revPBE0 run on BeHg₂SeTe₂ (#44) finished: calculated band gap = 1.45 eV
OFR2 run on C₆N₄ (#14) finished: calculated band gap = 2.15 eV